DFT results

Mg3In2Ga3 (C2/m) by vdW-DF2 → electronic density of states near the Fermi level (within about 0.4 eV) 0.397 states/eV per atom
Lu2AlGaC2 (Pm) by LDA → electronic density of states near the Fermi level (within about 0.4 eV) 0.128 states/eV per atom
MgY2Ag5 (I4/mmm), neutral Ag on the Mg site, 32 atoms per supercell, pure elements as reference by r2SCAN+D3(BJ) (remark: doubtful: it includes the strain energy of another functional's geometry) → formation enthalpy 0.3 eV
ScRhPtIn (I-4m2), (1 0 0) facet, 6.4 Å thick film by optB88-vdW (remark: doubtful: it includes the strain energy of another functional's geometry) → surface energy 1.6 J/m^2
Sr3Si5 (P31m) by r2SCAN → cell length a 7.193 Å, unit-cell edge length c 4.546 Å
Ti2CAs (R-3m), (11-20) facet, 6.3 Å thick film by r2SCAN → work function 4.2 eV
IrPdGe2 (Pmn21) by SevenNet-l3i5 (machine-learned potential) (remark: without LO-TO splitting) → maximum zone-center phonon frequency (no LO-TO splitting) 220 cm⁻¹
Ta3Ru4Al (P4/mmm) by MACE-MPA-0 (machine-learned potential) → formation energy -0.5 eV per atom
Rh2Ni (P-3m1), (10-10) facet, 9.1 Å thick film by r2SCAN → electronic density of states near the Fermi level (within about 0.2 eV) 1.286 states/eV per atom, spin polarization P close to the Fermi level -16.59 %, largest local spin magnetic moment μ_spin 0.950 μB
V3S4 (C2/m), (110) surface, 9.2 Å film by r2SCAN (remark: not the ground state; doubtful: it includes the strain energy of another functional's geometry) → surface energy 0.8 J/m^2
Sc2FeS4 (I41/amd), Co substitutional on Fe, on 1 of 4 sublattice sites by HISS → total magnetization of the cell 15 μB, largest local spin magnetic moment μ_spin 3.515 μB
InRhF6 (R-3), Ni substituting for Rh, 1 in 4 by WC (remark: doubtful) → total magnetization of the cell 3 μB
Sr2PdAl (R3m), neutral Al on the Pd site, 28-atom simulation cell by r2SCAN (remark: doubtful) → electronic density of states near the Fermi level (within about 0.4 eV) 0.798 states/eV per atom
ordered Cd0.5Zn0.5S (I-42d) by r2SCAN → C44 36.53 GPa, Poisson's ratio (Voigt–Reuss–Hill average) 0.339, longitudinal acoustic velocity (polycrystalline average) 4.780 km s⁻¹, polycrystalline transverse sound velocity 2.359 km s⁻¹, Debye temperature from elastic constants 280.7 K
MnFe3B4 (Pc) by PBEsol → total magnetic moment per atom 0.7 μB/atom
Pt7Ge (Fm-3m), neutral vacancy on the Ge sublattice, 32-atom simulation cell, Pt-rich chemical potentials by PBEsol → formation enthalpy 0.5 eV